First-principles data

GGA-PBEsol run on WTi3C4 (space group I4/mmm), (100) surface plane, 4.3 Å thick film finished: work function φ = 3.66 eV
HSE run on Al5P2As2Sb (space group R3m), (11-20) surface plane, 4.0 Å thick film finished: calculated E_g = 2.63 eV
MS-PBEl run on In7As4Sb3 (space group R3), Si_As (site 2 of 2), sublattice concentration 1/8 finished: calculated energy of the lowest unoccupied state relative to the highest occupied state = 0.000 eV
r²SCAN run on CaPd2Sn (space group Pna21), (100) surface plane, 7.5 Å thick film finished: work function φ = 3.35 eV
GGA-PBEsol run on La3Pt4Ge2 (space group C2/m) finished: a = 11.13 angstrom, b = 4.321 angstrom, cell length c = 8.623 angstrom
r²SCAN run on ScTiIr (space group P31m), Mn substituting for Ti, 1 in 9 finished: density of states within about 0.4 eV of the Fermi energy = 0.936 states/eV per atom, spin polarization near the Fermi level = -1.49 %, net spin magnetisation per cell = 1.226 μ_B, maximum local spin moment = 3.879 μ_B
HSE run on Cd3In2GeO8 (space group Cm), neutral O vacancy (site 7 of 8), 28-atom cell, from the pure elements (remark: doubtful: it includes the strain energy of another functional's geometry) finished: defect formation enthalpy ΔH_f = 3.05 eV
HSE run on Sr2Ag2In (space group C2/c), (010) surface plane, 12.2 Å thick film (remark: doubtful: it includes the strain energy of another functional's geometry) finished: surface energy per unit area = 0.68 J m-2
rev-vdW-DF2 run on FeRhSe2 (space group P-4m2), nanosheet, 2L finished: density of states within about 0.2 eV of the Fermi energy = 0.443 states/eV per atom
mTASK run on Si2SeS (space group P1) finished: calculated E_g = 1.14 eV
GGA-PBEsol run on SrNi4P2 (space group P42/mnm), (001) surface plane, 8.7 Å thick film finished: density of states within about 0.2 eV of the Fermi energy = 0.890 states/eV per atom
HSE run on CaSb (space group R3m), (11-20) surface plane, 7.2 Å thick film (remark: doubtful: it includes the strain energy of another functional's geometry) finished: surface energy per unit area = 0.73 J m-2